Relaxed structures from a DFT study of interstitial Be at the threading screw (c-type) dislocation in AlN (P63mc)

They can include metastable forms and reference structures, such as a clean host or a free molecule. Learned potentials proposed many of the starting structures, and made any amorphous part.

The defect in the dipole's cell (Al336BeN336, charge +2), relaxed in r2SCAN:
673
Lattice="17.0646 -18.8737 2.4891 20.2065 18.8737 -2.4891 0 0 9.9566" pbc="T T T"
N 26.654 11.673 -1.406
N 17.386 11.684 -1.339
N 15.858 14.349 -1.331
N 20.473 11.689 -1.201
N 23.566 11.687 -1.226
N 18.935 14.399 -1.081
Al 14.233 9.901 -1.046
N 22.028 14.396 -1.03
Al 26.677 9.875 -0.861
Al 15.799 7.232 -0.84
Al 17.355 9.887 -0.776
Al 15.807 12.545 -0.846
N 20.479 17.098 -0.752
Al 18.897 7.193 -0.657
Al 25.112 7.188 -0.739
Al 20.46 9.882 -0.654
Al 23.568 9.882 -0.684
Al 25.134 12.572 -0.663
Al 17.338 4.51 -0.571
Al 22.005 7.188 -0.625
Al 18.918 12.57 -0.616
Al 22.026 12.574 -0.562
Al 20.441 4.499 -0.479
Al 23.554 4.493 -0.528
Al 17.378 15.234 -0.465
Al 20.485 15.261 -0.358
N 34.375 1.806 -0.161
N 4.92 4.51 -0.103
Al 1.827 0.881 0.124
Al 4.918 0.884 0.104
N 7.985 4.627 0.089
Al 14.098 -0.921 0.188
Al 26.509 -0.918 0.198
Al 35.988 0.875 0.207
N 31.171 1.775 0.226
N 9.34 2.089 0.173
Al 7.955 0.932 0.251
N 32.84 4.491 0.294
Al 32.818 0.898 0.434
N 9.601 7.225 0.383
Al 15.756 -3.581 0.485
Al 6.466 3.602 0.481
N 11.161 9.917 0.512
N 11.066 -4.511 0.604
N 29.832 -4.46 0.608
N 11.162 4.524 0.574
Al 29.674 -1.518 0.7
Al 11.068 1.509 0.669
N 29.723 4.488 0.734
N 12.712 7.226 0.739
Al 26.594 -6.341 0.847
Al 28.081 -3.797 0.84
Al 12.66 -3.53 0.824
Al 7.985 6.362 0.795
Al 9.455 3.787 0.875
N 28.196 7.177 0.904
N 14.261 9.924 0.856
N 12.872 1.976 1.025
Al 31.315 3.538 0.992
N 26.642 9.866 1.039
N 7.989 -4.491 1.065
N 26.62 4.483 1.148
N 14.279 4.569 1.08
Al 11.121 6.321 1.149
N 15.816 7.227 1.061
N 17.368 9.908 1.123
N 15.827 12.605 1.051
Al 11.134 -6.29 1.188
Al 29.754 -6.273 1.228
N 31.461 -1.916 1.166
N 9.574 -1.733 1.232
N 18.9 7.189 1.243
N 25.087 7.18 1.159
N 20.458 9.892 1.246
N 23.55 9.888 1.216
N 25.104 12.589 1.239
Al 9.577 -8.996 1.337
N 28.173 1.764 1.27
N 17.338 4.483 1.329
Al 29.785 6.282 1.319
N 21.995 7.182 1.277
Al 12.674 9.016 1.293
N 18.925 12.6 1.283
N 22.014 12.594 1.337
N 4.919 -4.482 1.36
N 20.434 4.478 1.422
N 23.534 4.475 1.375
Al 14.226 11.708 1.444
N 17.404 15.29 1.422
Al 9.574 -3.616 1.517
N 6.446 -1.778 1.538
Al 12.702 3.695 1.545
Al 28.228 8.976 1.485
N 20.481 15.292 1.54
Al 8.027 -6.303 1.562
N 15.758 1.755 1.564
N 25.052 1.781 1.55
Al 28.203 3.634 1.601
Al 14.234 6.357 1.558
Al 15.787 9.018 1.604
Al 31.368 -3.653 1.658
N 3.373 -1.775 1.691
N 34.433 -1.776 1.734
N 18.863 1.774 1.652
N 21.964 1.776 1.657
Al 26.66 6.3 1.655
Al 25.111 8.978 1.727
Al 26.665 11.645 1.678
Al 17.354 11.686 1.743
Al 15.815 14.361 1.736
Al 17.329 6.303 1.799
Al 18.896 8.99 1.793
Al 22.006 8.984 1.835
Al 6.487 -3.611 1.928
Al 15.763 3.613 1.899
Al 20.439 6.294 1.904
Al 23.548 6.292 1.86
Al 20.465 11.676 1.877
Al 23.571 11.674 1.852
N 17.279 -0.928 1.974
N 20.387 -0.921 1.955
N 23.458 -0.926 1.967
N 26.418 -0.92 2.046
N 1.81 0.919 2.024
N 4.913 0.93 2.009
Al 29.507 0.862 2.049
Al 25.088 3.61 1.958
Al 18.929 14.359 2.007
Al 22.035 14.363 2.048
Al 3.384 -3.607 2.095
N 14.077 -0.976 2.107
N 7.958 0.945 2.116
N 35.961 0.913 2.099
Al 18.87 3.605 2.06
Al 21.978 3.603 2.076
N 18.855 -3.613 2.241
N 21.965 -3.614 2.247
Al 7.9 -0.882 2.227
Al 10.678 -0.702 2.208
Al 26.52 0.895 2.22
Al 14.125 0.951 2.175
Al 17.297 0.913 2.32
Al 20.404 0.912 2.346
Al 23.495 0.911 2.325
N 32.773 0.905 2.338
Al 20.505 17.051 2.311
N 18.872 -14.381 2.355
N 20.419 -6.299 2.421
N 15.74 -3.62 2.38
N 25.078 -3.62 2.377
Al 32.792 -1.023 2.383
Al 1.837 -0.914 2.408
Al 4.92 -0.911 2.352
N 29.369 -0.905 2.391
Al 36.002 -0.925 2.445
N 10.987 1.016 2.439
N 6.481 3.627 2.388
N 15.748 -14.385 2.473
N 17.316 -11.695 2.533
N 20.427 -11.681 2.488
N 18.87 -8.994 2.518
N 21.977 -8.978 2.539
N 17.31 -6.304 2.485
N 23.535 -6.305 2.503
N 23.524 -11.64 2.595
N 15.764 -9.01 2.642
Al 18.837 -1.783 2.645
Al 21.919 -1.785 2.65
N 14.202 -11.69 2.725
N 25.098 -8.987 2.709
N 14.204 -6.347 2.693
N 26.639 -6.322 2.747
N 12.632 -3.686 2.729
N 28.162 -3.708 2.696
Al 15.722 -1.768 2.715
Al 24.941 -1.789 2.747
Al 3.373 1.783 2.696
N 9.559 3.712 2.734
N 8.029 6.34 2.695
Al 27.845 -1.886 2.787
Al 6.45 1.791 2.78
Al 17.334 -15.296 2.917
Al 20.436 -15.294 2.872
N 12.644 -9.004 2.903
Al 20.406 -4.483 2.891
Al 34.429 1.743 2.887
N 31.281 3.61 2.893
Al 18.884 -12.597 3.048
N 11.082 -11.694 3.032
Al 17.313 -4.482 2.956
Al 23.502 -4.491 2.96
Al 9.499 1.866 3.042
Al 4.918 4.49 2.973
Al 14.231 -15.295 3.125
Al 21.977 -12.583 3.079
Al 20.426 -9.887 3.104
Al 18.872 -7.187 3.062
Al 21.964 -7.179 3.077
N 11.086 -6.313 3.088
N 29.793 -6.231 3.127
N 11.162 6.299 3.05
Al 15.783 -12.597 3.169
Al 17.334 -9.901 3.154
Al 23.513 -9.865 3.207
N 9.539 -9.003 3.236
Al 15.786 -7.209 3.196
Al 25.06 -7.196 3.246
Al 14.235 -4.543 3.173
Al 26.581 -4.527 3.225
Al 7.984 4.536 3.221
N 29.744 6.268 3.224
N 12.713 8.999 3.194
Al 14.233 -9.895 3.345
Al 12.719 -1.963 3.316
Al 32.901 4.515 3.317
N 14.26 11.714 3.342
Al 12.678 -12.585 3.427
Al 26.637 -9.86 3.449
N 9.431 -3.727 3.385
N 12.668 3.537 3.442
N 28.199 8.969 3.385
Al 12.68 -7.208 3.487
Al 28.192 -7.164 3.54
N 7.965 -6.336 3.463
Al 31.466 1.901 3.488
N 28.126 3.64 3.489
N 14.25 6.29 3.452
Al 9.569 7.21 3.454
N 15.808 9 3.502
Al 11.127 -9.9 3.647
N 31.395 -3.485 3.558
N 26.626 6.298 3.555
N 25.092 8.979 3.627
Al 11.122 9.907 3.593
N 17.359 11.713 3.64
N 26.645 11.658 3.578
N 15.797 14.457 3.612
Al 11.103 -4.522 3.671
Al 29.727 -4.446 3.715
Al 11.078 4.515 3.673
N 17.345 6.281 3.698
N 18.904 8.99 3.692
N 22.002 8.983 3.736
Al 9.573 -7.215 3.85
N 6.442 -3.578 3.838
N 10.966 -1.361 3.803
N 15.781 3.572 3.79
Al 29.766 4.494 3.806
N 20.443 6.279 3.803
N 23.539 6.273 3.762
Al 12.664 7.209 3.829
N 20.463 11.695 3.779
N 23.562 11.69 3.753
N 29.65 1.091 3.948
N 25.076 3.569 3.866
Al 14.226 9.908 3.931
N 18.916 14.408 3.909
N 22.031 14.395 3.949
N 3.36 -3.577 3.994
N 18.878 3.579 3.958
N 21.977 3.576 3.976
Al 28.221 7.19 3.975
N 7.916 -0.862 4.075
N 14.115 0.87 4.088
N 26.53 0.852 4.085
Al 14.194 4.499 4.134
Al 15.774 7.205 4.137
Al 26.669 9.867 4.122
Al 15.777 12.607 4.115
Al 7.981 -4.598 4.183
Al 9.296 -2.055 4.205
N 17.295 0.88 4.212
N 20.409 0.882 4.246
N 23.499 0.877 4.227
Al 12.443 1.769 4.238
Al 26.623 4.556 4.243
Al 25.097 7.203 4.24
Al 17.337 9.897 4.197
N 20.53 17.089 4.212
N 32.873 -0.951 4.304
N 1.827 -0.881 4.304
N 4.902 -0.876 4.25
Al 29.618 -0.856 4.284
N 36.012 -0.884 4.335
Al 27.945 1.966 4.279
Al 18.881 7.195 4.318
Al 20.451 9.885 4.324
Al 23.561 9.887 4.295
Al 25.132 12.574 4.316
Al 4.924 -4.51 4.439
Al 17.306 4.502 4.404
Al 21.994 7.192 4.355
Al 18.906 12.577 4.364
Al 22.023 12.574 4.417
Be 31.743 -2.075 4.52
N 18.87 -1.813 4.543
Al 20.423 4.501 4.499
Al 23.532 4.501 4.454
Al 17.35 15.263 4.499
N 15.791 -1.826 4.61
N 21.967 -1.812 4.551
N 25.062 -1.813 4.647
N 3.391 1.809 4.596
Al 15.694 1.809 4.584
Al 20.489 15.256 4.616
Al 6.455 -1.809 4.677
N 28.12 -1.816 4.689
Al 34.465 -1.833 4.722
N 6.528 1.814 4.681
Al 18.844 1.812 4.722
Al 21.954 1.811 4.739
Al 25.039 1.81 4.671
N 17.318 -15.273 4.815
N 20.433 -15.264 4.772
N 20.424 -4.502 4.791
Al 3.383 -1.814 4.774
N 34.445 1.785 4.782
N 18.879 -12.584 4.948
N 17.318 -4.513 4.855
N 23.541 -4.504 4.861
N 9.706 1.869 4.898
N 4.945 4.502 4.875
N 14.199 -15.291 5.018
N 21.99 -12.567 4.981
N 20.433 -9.885 5.004
N 18.876 -7.2 4.963
N 21.987 -7.187 4.978
Al 17.328 -0.88 5.047
Al 20.41 -0.881 5.036
N 15.761 -12.592 5.067
N 17.326 -9.906 5.053
N 23.544 -9.866 5.106
N 15.782 -7.239 5.094
N 25.107 -7.187 5.143
N 14.259 -4.625 5.069
N 26.668 -4.487 5.116
N 12.909 -2.084 5.149
Al 23.495 -0.877 5.069
Al 26.606 -0.885 5.124
Al 1.847 0.88 5.1
Al 4.955 0.882 5.092
N 8.062 4.528 5.111
Al 17.336 -17.098 5.228
N 14.209 -9.897 5.244
Al 14.295 -0.925 5.216
Al 8.143 0.927 5.181
Al 36.026 0.87 5.173
N 32.918 4.588 5.211
N 12.651 -12.57 5.318
N 26.672 -9.869 5.348
Al 18.872 -3.58 5.32
Al 21.967 -3.583 5.324
N 31.567 2.028 5.314
Al 18.888 -14.396 5.433
N 12.648 -7.222 5.389
N 28.232 -7.181 5.437
Al 15.781 -3.597 5.446
Al 32.969 0.844 5.397
N 9.615 7.214 5.352
N 11.094 -9.909 5.548
Al 20.424 -6.28 5.501
Al 25.06 -3.584 5.462
Al 6.49 3.587 5.476
N 11.162 9.912 5.494
Al 15.788 -14.402 5.551
Al 17.338 -11.701 5.611
Al 20.431 -11.687 5.566
Al 18.882 -8.989 5.595
Al 21.974 -8.975 5.62
Al 17.333 -6.29 5.56
Al 23.524 -6.28 5.588
N 11.088 -4.518 5.569
N 29.745 -4.485 5.59
N 11.181 4.518 5.566
Al 23.518 -11.662 5.683
Al 15.796 -9.009 5.722
Al 11.186 -1.496 5.651
N 29.759 4.444 5.715
N 12.708 7.212 5.725
Al 14.241 -11.685 5.798
Al 25.081 -8.977 5.788
N 9.542 -7.216 5.75
Al 14.265 -6.355 5.787
Al 26.632 -6.28 5.814
Al 28.155 -3.497 5.788
N 30.769 -1.662 5.818
Al 9.587 3.541 5.796
Al 8.025 6.307 5.767
N 14.263 9.909 5.83
Al 12.796 -3.778 5.858
Al 29.837 1.621 5.869
N 28.198 7.182 5.875
Al 12.681 -9.004 5.982
N 9.381 -1.968 6.017
Al 31.488 3.749 6.034
N 14.265 4.499 6.017
N 15.809 7.205 6.033
N 26.653 9.886 6.021
N 15.844 12.58 6.014
Al 11.131 -11.691 6.118
N 7.976 -4.56 6.086
N 28.015 1.945 6.095
N 26.606 4.539 6.147
Al 11.118 6.3 6.14
N 25.084 7.2 6.141
N 17.369 9.893 6.096
Al 11.133 -6.311 6.154
Al 29.718 -6.267 6.21
N 12.676 1.744 6.185
N 18.901 7.185 6.219
N 20.46 9.892 6.224
N 23.552 9.897 6.195
N 25.116 12.6 6.215
Al 9.579 -9.002 6.313
N 4.918 -4.478 6.339
N 17.339 4.485 6.307
Al 29.787 6.288 6.288
N 21.998 7.182 6.256
Al 12.677 9.004 6.27
N 18.927 12.598 6.262
N 22.019 12.598 6.316
Al 31.199 -3.574 6.446
N 20.44 4.475 6.4
N 23.54 4.468 6.354
Al 14.238 11.688 6.413
N 17.398 15.308 6.404
Al 9.554 -3.684 6.543
N 15.807 1.782 6.488
Al 12.679 3.626 6.472
Al 14.228 6.311 6.511
Al 28.235 8.985 6.463
N 20.488 15.298 6.514
Al 8.02 -6.347 6.566
N 34.516 -1.757 6.641
N 6.499 -1.749 6.573
N 25.103 1.74 6.572
N 18.883 1.775 6.624
N 21.988 1.768 6.64
Al 28.161 3.683 6.635
Al 15.787 9 6.577
N 3.4 -1.773 6.675
Al 26.655 6.334 6.65
Al 25.115 8.996 6.708
Al 17.363 11.665 6.717
Al 26.689 11.678 6.656
Al 15.843 14.306 6.714
Al 17.331 6.302 6.777
Al 23.553 6.292 6.838
Al 18.9 8.984 6.769
Al 22.01 8.986 6.813
Al 23.58 11.683 6.83
Al 6.494 -3.607 6.907
N 20.431 -0.922 6.936
Al 15.77 3.617 6.876
Al 25.099 3.6 6.937
Al 20.442 6.293 6.881
Al 20.471 11.676 6.856
N 17.331 -0.927 6.952
N 23.551 -0.93 6.962
N 1.834 0.918 7.002
N 4.958 0.931 6.987
Al 18.877 3.605 7.034
Al 18.937 14.358 6.976
Al 22.045 14.368 7.026
N 17.339 -17.07 7.129
Al 3.39 -3.606 7.077
N 26.778 -0.984 7.058
N 14.292 -0.936 7.08
N 35.99 0.915 7.089
N 8.165 0.98 7.102
Al 21.986 3.599 7.056
N 18.874 -3.613 7.221
N 21.987 -3.615 7.223
Al 8.135 -0.944 7.176
Al 11.569 0.727 7.172
Al 14.352 0.893 7.185
Al 26.705 0.92 7.186
N 18.888 -14.38 7.333
Al 4.964 -0.909 7.335
Al 30.417 -0.624 7.282
Al 17.337 0.914 7.293
Al 20.427 0.911 7.326
Al 23.536 0.907 7.317
N 32.932 0.964 7.288
Al 20.529 17.049 7.31
N 15.776 -14.38 7.448
N 20.43 -6.3 7.4
N 15.765 -3.622 7.352
N 25.107 -3.623 7.355
N 11.27 -0.99 7.411
Al 1.875 -0.914 7.389
Al 36.12 -0.926 7.419
N 6.503 3.623 7.372
N 17.327 -11.692 7.51
N 20.439 -11.685 7.467
N 18.878 -8.995 7.496
N 21.988 -8.986 7.519
N 17.321 -6.306 7.461
N 23.546 -6.3 7.486
N 23.55 -11.669 7.579
N 15.774 -9 7.621
Al 18.874 -1.783 7.627
Al 21.973 -1.787 7.627
Al 33.412 -0.712 7.595
N 29.904 1.053 7.609
N 14.227 -11.66 7.697
N 25.107 -8.989 7.685
N 14.22 -6.333 7.687
N 26.665 -6.316 7.705
N 12.691 -3.699 7.716
N 28.238 -3.631 7.706
Al 15.799 -1.785 7.737
Al 25.102 -1.782 7.688
Al 3.4 1.784 7.671
Al 6.522 1.774 7.714
N 9.615 3.693 7.701
N 8.043 6.35 7.659
Al 20.452 -15.294 7.849
Al 17.352 -15.296 7.893
N 12.647 -8.996 7.881
Al 17.329 -4.487 7.93
Al 20.423 -4.482 7.869
Al 23.524 -4.482 7.944
Al 34.497 1.843 7.899
N 31.358 3.669 7.911
Al 18.893 -12.597 8.026
N 11.095 -11.689 8.02
Al 18.88 -7.188 8.04
Al 12.75 -1.851 8.011
Al 4.93 4.483 7.954
N 11.167 6.319 8.041
Al 14.256 -15.288 8.062
Al 15.795 -12.589 8.141
Al 21.99 -12.591 8.061
Al 17.341 -9.897 8.133
Al 20.433 -9.89 8.082
Al 21.975 -7.182 8.056
N 11.091 -6.287 8.054
N 29.792 -6.256 8.116
Al 23.528 -9.88 8.183
N 9.544 -8.986 8.214
Al 15.798 -7.203 8.182
Al 25.077 -7.191 8.212
Al 14.266 -4.526 8.2
Al 26.623 -4.516 8.156
Al 8.012 4.549 8.15
N 29.746 6.267 8.184
N 12.718 9.007 8.17
Al 14.244 -9.876 8.325
N 31.476 -3.621 8.339
Al 28.185 -1.91 8.279
Al 31.377 1.862 8.293
Al 9.527 1.972 8.295
N 12.822 3.735 8.342
N 14.278 11.695 8.313
Al 12.721 -12.536 8.408
Al 26.639 -9.872 8.426
N 9.585 -3.523 8.44
Al 32.938 4.53 8.361
N 14.29 6.343 8.412
Al 9.572 7.214 8.437
N 28.202 8.966 8.362
Al 12.684 -7.197 8.46
Al 28.192 -7.169 8.528
N 8.005 -6.279 8.46
N 28.21 3.537 8.526
N 26.65 6.269 8.547
N 15.823 9.011 8.478
Al 11.13 -9.889 8.628
Al 11.149 4.528 8.631
N 25.102 8.974 8.606
Al 11.127 9.905 8.57
Al 11.176 -4.502 8.667
Al 29.801 -4.468 8.663
N 17.36 6.288 8.68
N 23.55 6.267 8.737
N 18.917 8.982 8.671
N 22.01 8.979 8.714
Al 9.591 -7.196 8.841
N 6.473 -3.563 8.797
N 29.977 -1.37 8.812
N 11.282 1.38 8.771
N 15.813 3.584 8.786
N 25.099 3.559 8.83
Al 29.807 4.504 8.798
N 20.454 6.276 8.781
Al 12.681 7.222 8.795
N 18.9 3.578 8.934
N 3.377 -3.575 8.975
N 14.333 0.873 9.033
N 21.995 3.573 8.954
Al 28.231 7.186 8.961
Al 8.064 -4.488 9.139
N 8.142 -0.861 9.091
N 26.717 0.846 9.101
Al 14.276 4.605 9.133
Al 9.821 -1.759 9.246
N 4.958 -0.875 9.227
N 17.353 0.879 9.193
N 20.439 0.881 9.224
N 23.55 0.875 9.21
Al 12.956 2.067 9.169
Al 26.667 4.496 9.216
Al 31.643 -2.034 9.304
N 1.847 -0.883 9.286
N 33.058 -0.854 9.325
N 36.034 -0.89 9.314
Al 28.333 1.784 9.273
Al 4.953 -4.498 9.415
N 18.843 -1.811 9.526
N 21.949 -1.817 9.521
Al 6.565 -1.802 9.591
N 15.709 -1.81 9.638
N 25.032 -1.835 9.573
N 3.363 1.81 9.569
N 6.451 1.83 9.61
Al 15.803 1.814 9.625
Al 25.127 1.805 9.608
N 20.446 -15.264 9.749
Al 3.419 -1.812 9.748
Al 18.884 1.812 9.708
Al 21.989 1.808 9.714
N 17.33 -15.268 9.794
N 17.294 -4.503 9.833
N 20.412 -4.501 9.769
N 23.526 -4.509 9.844
Al 34.54 -1.862 9.825
N 18.881 -12.581 9.927
N 18.865 -7.195 9.941
N 12.524 -1.859 9.87
N 14.222 -15.24 9.971
N 15.77 -12.574 10.043
N 21.994 -12.574 9.96
N 17.321 -9.892 10.032
N 20.43 -9.886 9.983
N 21.977 -7.19 9.955
Al 17.29 -0.878 10.036
Al 20.397 -0.884 10.011
Al 23.483 -0.889 10.022
N 23.538 -9.874 10.08
N 15.758 -7.206 10.079
N 25.086 -7.219 10.113
N 26.6 -4.606 10.051
N 14.179 -4.521 10.091
N 27.955 -2.047 10.13
Al 17.364 -17.089 10.211
N 14.207 -9.885 10.224
N 12.668 -12.564 10.31
N 26.672 -9.867 10.328
Al 18.857 -3.579 10.298
Al 21.957 -3.583 10.302
Al 18.898 -14.393 10.411
N 12.634 -7.208 10.358
N 28.235 -7.174 10.432
Al 25.056 -3.601 10.426
Al 15.805 -14.377 10.526
Al 20.434 -11.687 10.544
N 11.093 -9.902 10.525
Al 17.322 -6.28 10.543
Al 20.417 -6.278 10.478
Al 17.342 -11.689 10.589
Al 18.879 -8.984 10.574
Al 21.971 -8.977 10.595
Al 23.516 -6.289 10.559
Al 23.522 -11.667 10.652
Al 15.787 -8.988 10.702
N 9.545 -7.206 10.737
Al 14.249 -11.672 10.785
Al 25.07 -8.993 10.765
Al 14.224 -6.298 10.758
Al 12.679 -8.99 10.96
Al 11.131 -11.685 11.091
N 17.311 -17.071 12.108
